DFT results

* Rh2O3(II)-type Ga₂O₃, (210) surface: r2SCAN specific surface energy 1.17 J/m²